DFT results

ScZr2Zn3 (P4/mmm), (110) surface, 9.3 Å film by DFT-HSE06 => DOS within ~0.2 eV of E<sub>F</sub> 0.661 states/eV per atom
CuIn, (10-10) film, about 11 Å thick, with Au for the outermost In by DFT-PBEsol => DOS within ~0.2 eV of E<sub>F</sub> 0.407 states/eV per atom
Y4Al2O, (100) film, about 11 Å thick (on the ordered crystal's own axes), with Sc for the outermost Y by DFT-r2SCAN => DOS within ~0.2 eV of E<sub>F</sub> 0.787 states/eV per atom
rhombohedral Zr<sub>2</sub>GaC (R-3m, rhombohedral), (11-20) surface, 6.6 Å slab by DFT-r2SCAN => DOS within ~0.2 eV of E<sub>F</sub> 0.698 states/eV per atom
rhombohedral Ni<sub>2</sub>CuAl<sub>4</sub> (R-3m, rhombohedral), (11-20) surface, 4.1 Å slab by optB88-vdW => DOS within ~0.2 eV of E<sub>F</sub> 0.554 states/eV per atom
tetragonal Y<sub>5</sub>Bi<sub>4</sub>S (I4/m, tetragonal) by HSE03 => DOS within ~0.2 eV of E<sub>F</sub> 0.218 states/eV per atom
Cr2RhN (R3m), (11-20) surface, 8.0 Å film by DFT-PBEsol => DOS within ~0.2 eV of E<sub>F</sub> 1.141 states/eV per atom
NaNiO2 (Pmmn), (100) surface, 8.4 Å film by MS-B86bl => DOS within ~0.2 eV of E<sub>F</sub> 0.363 states/eV per atom, spin polarisation in the vicinity of the Fermi level -28.15 %, largest atomic spin magnetic moment 1.546 μ_B
tetragonal Y<sub>2</sub>NiIn (P4/mmm, tetragonal) by DFT-HSE06 => DOS within ~0.2 eV of E<sub>F</sub> 0.401 states/eV per atom
hexagonal Co<sub>2</sub>PdNi (P-6m2, hexagonal), (11-20) surface, 3.8 Å slab by DFT-r2SCAN => DOS within ~0.2 eV of E<sub>F</sub> 0.894 states/eV per atom, spin polarisation in the vicinity of the Fermi level -65.48 %, largest atomic spin magnetic moment 2.220 μ_B
MgGa (P-6m2), (11-20) surface, 9.5 Å film by r²SCAN+SOC (remark: doubtful) => DOS within ~0.2 eV of E<sub>F</sub> 0.370 states/eV per atom
MnCoPtAl (F-43m), (110) surface, 4.2 Å film by DFT-r2SCAN => DOS within ~0.2 eV of E<sub>F</sub> 0.551 states/eV per atom, largest atomic spin magnetic moment 4.054 μ_B
hexagonal Ru<sub>3</sub>Ir (P6<sub>3</sub>/mmc, hexagonal), (0001) surface, 8.6 Å slab by DFT-PBEsol => DOS within ~0.2 eV of E<sub>F</sub> 1.133 states/eV per atom
Ca<sub>5</sub>PdAu<sub>4</sub>, (110)-oriented film, ~8 Å thick, outermost Au replaced by Cu by DFT-PBEsol => DOS within ~0.2 eV of E<sub>F</sub> 0.560 states/eV per atom
orthorhombic Zn<sub>3</sub>In (Cmcm, orthorhombic), (0 1 0) surface, 12.6 Å slab by HSE12 => DOS within ~0.2 eV of E<sub>F</sub> 0.249 states/eV per atom
tetragonal Pt<sub>5</sub>Cu (P4/mmm, tetragonal), (1 1 0) surface, 7.8 Å slab by DFT-PBEsol (remark: doubtful) => DOS within ~0.2 eV of E<sub>F</sub> 1.446 states/eV per atom
hexagonal CrGe (P6/mmm, hexagonal), (10-10) surface, 10.0 Å slab by HISS => DOS within ~0.2 eV of E<sub>F</sub> 0.275 states/eV per atom
tetragonal Ca<sub>3</sub>ZrPd<sub>4</sub> (P4/mmm, tetragonal), (1 1 0) surface, 12.0 Å slab by vdW-DF3-opt1 (remark: doubtful) => DOS within ~0.2 eV of E<sub>F</sub> 0.545 states/eV per atom
VB<sub>2</sub>, (10-11)-oriented film, ~8 Å thick, outermost V replaced by Ta by DFT-r2SCAN => DOS within ~0.2 eV of E<sub>F</sub> 0.280 states/eV per atom
cubic Sc<sub>6</sub>Al<sub>2</sub>O (Fm-3m, cubic) by DFT (LDA) => DOS within ~0.2 eV of E<sub>F</sub> 0.978 states/eV per atom
Ca5Pd4Ag (P4/mmm), (110) surface, 7.4 Å film by DFT-r2SCAN => DOS within ~0.2 eV of E<sub>F</sub> 0.345 states/eV per atom
trigonal Y<sub>3</sub>PTe<sub>2</sub> (P-3m1, trigonal), (10-10) surface, 14.3 Å slab by DFT-PBEsol => DOS within ~0.2 eV of E<sub>F</sub> 0.552 states/eV per atom
SnGe2 (I41/amd), (001) surface, 18.0 Å film, hydrogen-capped by PBEsol+D3 => DOS within ~0.2 eV of E<sub>F</sub> 0.043 states/eV per atom
rhombohedral Ba<sub>2</sub>AgCu (R3m, rhombohedral) by SG4 => DOS within ~0.2 eV of E<sub>F</sub> 0.684 states/eV per atom, ⟨v<sub>F</sub>⟩ 3.629 10⁵ m/s
orthorhombic Ca<sub>2</sub>NiCuSn<sub>4</sub> (Amm2, orthorhombic), (0 1 0) surface, 6.5 Å slab by DFT (LDA) => DOS within ~0.2 eV of E<sub>F</sub> 0.578 states/eV per atom
orthorhombic MgHf<sub>2</sub>In<sub>3</sub> (Cmmm, orthorhombic), (1 0 0) surface, 6.2 Å slab by DFT-HSE06 => DOS within ~0.2 eV of E<sub>F</sub> 0.424 states/eV per atom
monoclinic NiAu<sub>2</sub> (C2/m, monoclinic), (0 0 1) surface, 13.4 Å slab by DFT-HSE06 => DOS within ~0.2 eV of E<sub>F</sub> 0.264 states/eV per atom, spin polarisation in the vicinity of the Fermi level -5.67 %, largest atomic spin magnetic moment 0.996 μ_B
TiCoGe2 (P4/nmm), (100) surface, 5.5 Å film by DFT-r2SCAN => DOS within ~0.2 eV of E<sub>F</sub> 0.735 states/eV per atom
tetragonal VWSn (I4/mmm, tetragonal), (1 0 1) surface, 12.5 Å slab by DFT-HSE06 => DOS within ~0.2 eV of E<sub>F</sub> 0.585 states/eV per atom
tetragonal ScHfSn (P4/nmm, tetragonal), (1 0 0) surface, 8.4 Å slab by HISS => DOS within ~0.2 eV of E<sub>F</sub> 0.733 states/eV per atom
hexagonal Nb<sub>2</sub>CN (P-6m2, hexagonal), (11-20) surface, 4.5 Å slab by DFT-r2SCAN => DOS within ~0.2 eV of E<sub>F</sub> 0.678 states/eV per atom
tetragonal Rh<sub>5</sub>CuAl<sub>4</sub> (P4/mmm, tetragonal), (1 1 0) surface, 4.2 Å slab by HISS => DOS within ~0.2 eV of E<sub>F</sub> 0.358 states/eV per atom